1. ordered Rb0.5K0.5Cl (space group Fm-3m): revPBE0 (remark: without LO-TO splitting) highest phonon wavenumber at q = 0 (without LO–TO splitting) 116 cm⁻¹
2. Li2BaCaSb2 (space group P-3m1): AM05 V/N 27.3 Å³/atom
3. TiAuAl (space group P-6m2): GAM mean density of states in a window of roughly ±0.2 eV centred on EF 0.806 states/eV per atom, average band velocity magnitude at EF 3.032 10⁵ m/s, intraband plasma frequency ωp (isotropic average) 3.704 eV, free-carrier plasma energy in the ab plane 2.670 eV, c-axis unscreened plasma energy 5.186 eV, bulk resistivity × MFP, directional mean 13.34 10⁻¹⁶ Ω m²
4. MgNi2In (space group P63/mmc): MS-PBEl relative energy vs. the Fm-3m polymorph 33.82 meV per atom
5. InAlO3 (space group R3m): DFT-PBEsol lowest zone-centre optic mode frequency (negative when imaginary) 179.9 cm⁻¹, direction-averaged optical dielectric constant 4.011, average lattice thermal conductivity at 300 K 28.30 W/mK, lattice thermal conductivity κ⊥ (normal to c) at 300 K 30.55 W/mK, lattice thermal conductivity parallel to c (300 K) 23.79 W/mK, average κL at 300 K (isotopically pure) 28.35 W/mK
6. MnTiF6 (space group Fm-3m), +2% uniaxial strain along [111]: LAK calculated bandgap energy 2.23 eV
7. CdZn4Se2Te3 (space group R3m): RS-DDH+SOC calculated bandgap energy 1.21 eV
8. TaRu2Cu (space group I-4m2): DFT-PBEsol θD^el 373.0 K
9. Nb2Ru3Co (space group R-3m), using the Nb2Fe3Co cell parameters: DFT-HSE06 (remark: doubtful: a control may not isolate what it is meant to, or may not be quite as described) lowest zone-centre optic mode frequency (negative when imaginary) -163.0 cm⁻¹
10. MgCdNb2S7 (space group C2): DFT-r2SCAN E_form -0.96 eV/atom
11. Li2InGaSe4 (space group I-4), at 1.5 GPa: DFT-r2SCAN V/N 23.9 Å³/atom
12. Ag4SrPbO4 (space group C2): DFT-PBEsol average distance between Pb and its 4 nearest neighbours 2.326 angstrom, average distance between Sr and its 4 nearest neighbours 2.417 angstrom
13. ordered Cs0.75Rb0.25Br (space group Cmmm), under uniaxial strain of +2% in the [001] direction: DFT-PBEsol calculated bandgap energy 4.24 eV
14. ZnHfN2 (space group P3m1): B1WC calculated bandgap energy 3.40 eV
15. Rh3Cu (space group P4/mmm): MGGAC calculated bandgap energy 0.00 eV
16. ordered Hg0.5Cd0.5Te (space group P3m1): rVV10 mean density of states in a window of roughly ±0.2 eV centred on EF 0.599 states/eV per atom
17. In2Ga3P2Sb3 (space group R3m): DFT-PBEsol E_form -0.11 eV/atom
18. Mg2CuAl (space group Amm2): DFT-r2SCAN V/N 17.5 Å³/atom
19. SrZn3Ga (space group I4mm): HSE12 mean density of states in a window of roughly ±0.2 eV centred on EF 0.362 states/eV per atom
20. IrSbAs (space group P21/c): DFT-HSE06 calculated bandgap energy 1.27 eV [expt.: IrSbAs (phase not stated): band gap 0.4 eV (ceramic, thermal gap, approximate, from data up to 800 K, resistivity vs temperature)]
21. Y2O3 (space group R-3c): MACE-MPA-0 (machine-learned potential) highest Γ-point phonon frequency of the simulation cell 560.3 cm⁻¹
22. Sn3Ge5 (space group P-4m2), -0.75% biaxial strain in the (110) plane: DFT-r2SCAN ε⊥ (normal to the (110) plane) 0.617 %
23. CoAgTe4 (space group P2/m), at 1.5 GPa: SevenNet-l3i5 (machine-learned potential) V/N 24.7 Å³/atom
24. Sr4CdHgAs4 (space group Cm): SG4 (remark: doubtful: the gap is so narrow that the bands may be inverted) reciprocal of the direction-averaged inverse hole effective mass 0.153 m₀
25. ordered In0.5Al0.5Se (space group C2/m): PET-OMAD-S (machine-learned potential) B0 22 GPa
26. Na2HgSnSSe3 (space group Cm): DFT-r2SCAN B0 30 GPa
27. ordered Sn0.1Ge0.3Si0.6 (space group R3m): DFT (LDA) E_form 0.07 eV/atom
28. LaRu2Ga3 (space group P6/mmm): PET-MAD-S 1.6 (machine-learned potential) (remark: without LO-TO splitting) highest phonon wavenumber at q = 0 (without LO–TO splitting) 243 cm⁻¹
29. InAl4P4Sb (space group R3m): DFT-r2SCAN calculated direct gap Eg,dir 1.151 eV
30. CrFe4 (space group I4/mmm): DFT-r2SCAN (remark: doubtful) magnetic moment 1.65 μ_B/atom
31. Mo2P3 (space group P-6m2), +2.25% biaxial strain parallel to (0001): DFT-r2SCAN mean density of states in a window of roughly ±0.2 eV centred on EF 0.187 states/eV per atom, ΔE vs. the undeformed cell 13.59 meV per atom, average in-plane normal stress (+ tensile, − compressive) 5.942 GPa
32. Na2O (space group P-3m1): PBE0 calculated direct gap Eg,dir 2.532 eV